Computed values

At the optB86b-vdW level, YB<sub>2</sub>C<sub>2</sub> (101) [#140] (d<sub>slab</sub> = 10.6 Å) shows a WF of 3.36 eV.
At the rVV10 level, Ge-site Li in GST-124 [#160] (1 out of 4) shows a substitution energy E<sub>sub</sub> of -0.81 eV.
At the HSE06 level, a neutral Zn-on-Ru antisite in TiRuRhZn [P4mm] (32-atom cell, from the pure elements) (remark: doubtful: it includes the strain energy of another functional's geometry) shows a formation energy E<sub>f</sub> of 0.22 eV.
According to r2SCAN+D3(BJ), CaAg<sub>2</sub>SiSe<sub>4</sub> [#23] has an average electron effective mass of 0.22 m_0.
At the HSE06 level, WAlO<sub>4</sub> [#12] shows a theoretical largest energy gap near the Fermi level of 2.344 eV and a theoretical E<sub>LUMO</sub> − E<sub>HOMO</sub> of 2.344 eV.
According to HISS, neutral La on the Rh site (site 2 of 3) in La<sub>2</sub>Rh<sub>4</sub>AgSb<sub>3</sub> [#115] (30-atom host supercell) (remark: doubtful: the average over energy may be far from the value at the Fermi level itself, and can even change the other way) has an electronic density of states near the Fermi level (within about 0.4 eV) of 0.370 states/eV per atom.
At the PBEsol level, FeSb<sub>2</sub>O<sub>6</sub> (100) [#136] (d<sub>slab</sub> = 9.4 Å) shows a surface energy γ of 1.09 J/m2.
According to rev-vdW-DF2, Ta<sub>3</sub>Nb<sub>4</sub>CN<sub>6</sub> [#107] has a formation energy of -1.17 eV per atom.
According to HSE06, the (100) surface of zircon-type LuVO4 [I41/amd] (7.0 Å film) has an average nearest-neighbor distance ⟨d<sub>NN</sub>⟩ of 1.772 angstrom, a slab thickness between the outermost nuclei of 6.033 angstrom and a minimum atomic pair distance r<sub>min</sub> of 1.636 angstrom.
At the AM05 level, Co-site Zn in NbCoB<sub>2</sub> [#62] (1 out of 8) shows an electronic density of states near the Fermi level (within about 0.4 eV) of 0.521 states/eV per atom.
According to r²SCAN, a neutral Ru interstitial in RuAgSn<sub>4</sub> [#69] (24-atom host supercell) has a largest host-atom relaxation distance of 0.178 angstrom.
According to r²SCAN, Pt4NiPd3Ge4 [I-42m] has an electronic density of states near the Fermi level (within about 0.4 eV) of 0.220 states/eV per atom.
According to r²SCAN, Nb-site Mn in Ba<sub>2</sub>LaNbO<sub>6</sub> [#12] (1 out of 4) has an a-axis length of 10.46 angstrom, a b-axis lattice constant of 6.056 angstrom, a lattice parameter c of 6.135 angstrom, an average nearest-neighbor distance at the 6-coordinate dopant site of 1.909 angstrom and a ΔV/V (per-atom volumes) of -1.757 %.
At the SevenNet-l3i5 (machine-learned potential) level, Ta<sub>3</sub>NbMn<sub>2</sub> [#123] shows a lowest zone-center optical phonon frequency (negative if imaginary) of 40.80 1/cm.
According to HSE06, Ge4 Ir1 Ni4 Pd1 Si2 [#107] has a formation energy of -0.22 eV per atom.
At the HSE06 level, InGa<sub>4</sub>PAs<sub>4</sub> (010) [#44] (d<sub>slab</sub> = 8.1 Å) shows an EA of 3.74 eV.
At the r2SCAN+D3(BJ) level, Te-site Si in zincblende beryllium telluride (1 out of 27) shows a maximum site-projected spin moment of 0.422 μ_B.
According to optB88-vdW, LiSnBr<sub>3</sub> (010) [#11] (d<sub>slab</sub> = 6.5 Å) (remark: doubtful: it includes the strain energy of another functional's geometry) has a surface energy γ of 0.29 J/m2.
At the PBEsol+D3(BJ) level, a neutral vacant Sb site (site 2 of 3) in Al<sub>4</sub>AsSb<sub>3</sub> [#156] (72-atom host supercell) (remark: doubtful: the moment doesn't fit the electron count, so bands are partly filled on this k-mesh) shows a net spin magnetisation per cell of 0.624 μ_B and a maximum site-projected spin moment of 0.098 μ_B.
At the MS0 level, a neutral O interstitial in Ca<sub>2</sub>ScPt<sub>4</sub>Si<sub>3</sub> [#21] (30-atom host supercell) (remark: doubtful: the average over energy may be far from the value at the Fermi level itself, and can even change the other way) shows an electronic density of states near the Fermi level (within about 0.4 eV) of 0.479 states/eV per atom.
At the r²SCAN level, Hg-site Sb (site 2 of 2) in CuHgSeBr [#51] (1 out of 8) shows an a-axis length of 9.815 angstrom, a b-axis lattice constant of 4.342 angstrom, a lattice parameter c of 9.823 angstrom, an average nearest-neighbor distance at the 2-coordinate dopant site of 2.769 angstrom and a ΔV/V (per-atom volumes) of 0.015 %.
According to r²SCAN, a neutral vacant Ir site (site 2 of 3) in Ta<sub>3</sub>Ir<sub>5</sub> [#65] (32-atom supercell, Ir-rich conditions) has a formation energy E<sub>f</sub> of 3.04 eV.
At the r²SCAN level, LaCu<sub>2</sub>Zn<sub>4</sub> [#139] shows an electronic density of states near the Fermi level (within about 0.2 eV) of 0.279 states/eV per atom.
At the MACE-MPA-0 (machine-learned potential) level, W substituting for Mo in Ta2Mo [C2/m] (1 in 12) shows a substitution energy E<sub>sub</sub> of 0.16 eV.